DFT results

r²SCAN run on MoCu6Zn (P4/mmm, No. 123) finished: mass per unit volume = 9.120 g/cm^3, mean NN distance = 2.557 Å, a-axis lattice constant = 3.754 Å, unit cell dimension c = 7.012 Å, mean Cu-site bond distance (CN = 12) = 2.597 Å
r²SCAN run on Sb3O4Br (P4/mmm, No. 123) finished: mass per unit volume = 6.367 g/cm^3, mean NN distance = 2.350 Å, a-axis lattice constant = 3.812 Å, unit cell dimension c = 9.140 Å, mean first-shell distance at the Sb site = 2.285 Å
r²SCAN run on La2Y2Pt2O (I4/mmm, No. 139) finished: mass per unit volume = 8.804 g/cm^3, mean NN distance = 2.581 Å, a-axis lattice constant = 4.707 Å, unit cell dimension c = 14.68 Å, mean Pt-site bond distance (CN = 9) = 3.166 Å
r²SCAN run on Ti2MoAl5 (Pmm2) finished: mass per unit volume = 4.372 g/cm^3, mean NN distance = 2.704 Å, a-axis lattice constant = 3.825 Å, unit-cell edge length b = 4.070 Å, unit cell dimension c = 7.969 Å, mean Mo-site bond distance (CN = 12) = 2.787 Å
r²SCAN run on B4As3P (Cm) finished: mass per unit volume = 4.715 g/cm^3, mean NN distance = 2.016 Å, a-axis lattice constant = 12.42 Å, unit-cell edge length b = 3.322 Å, unit cell dimension c = 5.755 Å, lattice angle β of the conventional cell = 117.6 °
HSE06 run on Sr2CdMoO6 (I4/m, No. 87) finished: mass per unit volume = 5.895 g/cm^3, mean NN distance = 2.069 Å, a-axis lattice constant = 5.710 Å, unit cell dimension c = 8.286 Å, mean Cd-site bond distance (CN = 6) = 2.256 Å
r²SCAN run on PtAg (Pm-3m, No. 221) finished: mass per unit volume = 15.50 g/cm^3, mean NN distance = 2.763 Å, a-axis lattice constant = 3.190 Å, mean Ag-site bond distance (CN = 8) = 2.763 Å
r²SCAN+D3(BJ) run on ZrCl3Br (Pmn2_1, No. 31) finished: mass per unit volume = 2.785 g/cm^3, mean NN distance = 2.353 Å, a-axis lattice constant = 7.763 Å, unit-cell edge length b = 6.806 Å, unit cell dimension c = 6.264 Å, mean Zr-site bond distance (CN = 4) = 2.361 Å